Simulation summary

crystal & symmetry & case & functional & remark & result \\
\hline
chalcopyrite BCuS2 & - & Br(S) center, 1 in 16 & r²SCAN+D4 & - & total spin moment ms of the cell 1 Bohr magnetons; max. atomic spin moment ms 0.194 Bohr magnetons \\
trigonal AsCaMg2P & P3m1, No. 156 & neutral Va(Mg) center (next to 1 As and 3 P), 30-atom cell & hybrid DFT (HSE06) & doubtful & total spin moment ms of the cell 0.500 Bohr magnetons; max. atomic spin moment ms 0.067 Bohr magnetons \\
YAlN2 & P-4m2 & neutral Y vacancy, 32-atom cell & PBEsol+SOC & - & total spin moment ms of the cell 2.998 Bohr magnetons; max. atomic spin moment ms 0.394 Bohr magnetons; magnitude of the largest atomic orbital magnetic moment 0.001 Bohr magnetons \\
ilmenite CdSnO3 & R-3 & Gd substituting for Cd, 1 in 8 & hybrid DFT (HSE06) & doubtful & total spin moment ms of the cell 7 Bohr magnetons; max. atomic spin moment ms 6.854 Bohr magnetons \\
Heusler AlTiZr2 & - & Ta(Zr) center, 1 in 16 & hybrid DFT (HSE06) & doubtful & total spin moment ms of the cell 20.39 Bohr magnetons \\
tetragonal magnesium boron nitride (Mg3BN3) & P4/mmm, No. 123 & neutral Va(Mg) center (5-fold site), 56-atom cell & DFT (LDA) & - & total spin moment ms of the cell 1.925 Bohr magnetons; max. atomic spin moment ms 0.269 Bohr magnetons \\
RbCaVCl6 & P312 & neutral Rb interstitial, 27-atom cell & DFT (PBEsol) & - & total spin moment ms of the cell 7 Bohr magnetons; max. atomic spin moment ms 2.100 Bohr magnetons \\
Mg2SnSiN4 & P21 & neutral N vacancy (site 1 of 4), 32-atom cell & DFT (r2SCAN) & - & total spin moment ms of the cell 1 Bohr magnetons; max. atomic spin moment ms 0.098 Bohr magnetons \\
cubic AlCY3 & Pm-3m, No. 221 & Hg(Al) center, 1 in 8 & r²SCAN+D3(BJ) & doubtful & total spin moment ms of the cell 0.481 Bohr magnetons; max. atomic spin moment ms 0.105 Bohr magnetons \\
cubic uranium dialuminide (UAl2) & Fd-3m, No. 227 & Sr(U) center, 1 in 8 & DFT (LDA) & doubtful & total spin moment ms of the cell 15.09 Bohr magnetons \\
tetragonal H6NO4P & - & Si(N) center, 1 in 4 & rSCAN & - & total spin moment ms of the cell 1 Bohr magnetons; max. atomic spin moment ms 0.159 Bohr magnetons \\
triclinic lanthanum disilicate (La2Si2O7) & P1, No. 1 & Cl(O) center (site 11 of 14), 1 in 28 & DFT (r2SCAN) & - & total spin moment ms of the cell 1 Bohr magnetons; max. atomic spin moment ms 0.189 Bohr magnetons \\
zircon-type ytterbium orthovanadate & - & Ti(Yb) center, 1 in 6 & hybrid DFT (HSE06) & doubtful: the run may have ended in a false, metastable or unconverged electronic or spin state & total spin moment ms of the cell 4 Bohr magnetons \\
cubic Cl6CsV & F-43m, No. 216 & Se(Cl) center, 1 in 24 & DFT (r2SCAN) & - & total spin moment ms of the cell 1 Bohr magnetons; max. atomic spin moment ms 0.554 Bohr magnetons \\
B-type scandium oxide & C2/m, No. 12 & Pb(Sc) center (site 3 of 3), 1 in 12 & DFT (r2SCAN) & - & total spin moment ms of the cell 0.957 Bohr magnetons; max. atomic spin moment ms 0.191 Bohr magnetons \\
cubic CrF6La & Fm-3m, No. 225 & Cl(F) center, 1 in 24 & MGGAC & - & total spin moment ms of the cell 12 Bohr magnetons; max. atomic spin moment ms 2.856 Bohr magnetons \\
gamma-GaSe & R3m & Ir substituting for Ga (site 2 of 2), 1 in 14 & v2-sregTM & - & total spin moment ms of the cell 2 Bohr magnetons; max. atomic spin moment ms 0.998 Bohr magnetons \\
tetragonal BeGeHgSe4 & I-4, No. 82 & Sb(Ge) center, 1 in 5 & DFT (r2SCAN) & - & total spin moment ms of the cell 0.926 Bohr magnetons; max. atomic spin moment ms 0.114 Bohr magnetons \\
B-niobium pentoxide & - & Er(Nb) center, 1 in 8 & DD-RSH-CAM & - & total spin moment ms of the cell 5 Bohr magnetons \\
Ru3Sn7 & Im-3m & Fe substituting for Sn (7-fold site), 1 in 28 & optB88-vdW & doubtful: the moment doesn't fit the electron count, so bands are partly filled on this k-mesh & total spin moment ms of the cell 3.603 Bohr magnetons; max. atomic spin moment ms 2.877 Bohr magnetons \\
tetragonal GaPSe4 & P-42c, No. 112 & Cl(Se) center, 1 in 32 & N12 & - & total spin moment ms of the cell 1 Bohr magnetons; max. atomic spin moment ms 0.196 Bohr magnetons \\
Cd3Zn5S5Se3 & Pm & Bi substituting for Se (next to 3 Cd and 1 Zn), 1 in 6 & r²SCAN+rVV10 & doubtful: the moment doesn't fit the electron count, so bands are partly filled on this k-mesh & total spin moment ms of the cell 0.778 Bohr magnetons; max. atomic spin moment ms 0.203 Bohr magnetons \\
orthorhombic GaMg2N4Sb & Pmn2_1, No. 31 & Au(Mg) center, 1 in 8 & DFT (LDA) & - & total spin moment ms of the cell 0.997 Bohr magnetons; max. atomic spin moment ms 0.295 Bohr magnetons \\
trigonal AlIn5P5Sb & P3m1, No. 156 & Ge(P) center (site 2 of 5), 1 in 15 & DFT (LDA) & doubtful & total spin moment ms of the cell 0.265 Bohr magnetons; max. atomic spin moment ms 0.016 Bohr magnetons \\